| Crystal | Space group | Functional | B_0 [GPa] |
|---|---|---|---|
| rhombohedral Na2ScO6Br | R-3, rhombohedral | SOGGA | 130 |
| cubic YLaAgCu | F-43m, cubic | PBEsol | 67 |
| tetragonal CaRhN | P4/mmm, tetragonal | PBEsol | 115 |
| trigonal CaScNi2Ga2 | P-3m1, trigonal | HISS | 75 |
| Al2Sn3SiO11 | P1 | SevenNet-0+D3(BJ) (machine-learned potential) | 38 |
| V4AlMo3 | Fmmm | SevenNet-0 (machine-learned potential) | 194 |
| hexagonal MgSrCu2 | P6_3/mmc, hexagonal | PBEsol | 42 |
| orthorhombic Ti3Ru2PtFe3Al3 | Imm2, orthorhombic | r2SCAN | 213 |
| TaMoRuPt | Pmmm | PBEsol | 291 |
| LiAgHgSiSe3Te | P1 | PET-OMat-S (machine-learned potential) | 34 |
| cubic ScAgCuSi | F-43m, cubic | HSE06 | 110 |
| monoclinic CsVOBr4 | C2, monoclinic | PET-OMAD-S (machine-learned potential) | 8 |
| Ti2Ru3RhAl2 | I-4m2 | PBEsol | 227 |
| cubic NaAg2AlF6 | Fm-3m, cubic | PET-MAD-S 1.6 (machine-learned potential) | 70 |
| tetragonal AuPd2In | I4/mmm, tetragonal | PBEsol | 167 |
| PtAg5 | P-6m2 | PET-OMat-S (machine-learned potential) | 108 |
| MgTaCo2 | P4/mmm | PBEsol | 133 |
| tetragonal HfRh2Cu | P4/mmm, tetragonal | HSE06 | 203 |
| orthorhombic TiMo2Pt | Ama2, orthorhombic | PET-MAD-S 1.6 (machine-learned potential) | 210 |
| hexagonal Rh3Cd | P6_3/mmc, hexagonal | PET-MAD-S 1.6 (machine-learned potential) | 183 |
| rhombohedral BaCaBiTaO6 | R3, rhombohedral | MACE-MPA-0+D3(BJ) (machine-learned potential) | 116 |
| tetragonal Sc4MgAg | P4/mmm, tetragonal | MACE-MPA-0 (machine-learned potential) | 50 |
| LaYCuZn | F-43m | PBEsol | 63 |
| hexagonal LuHfN | P-6m2, hexagonal | HSE06 | 130 |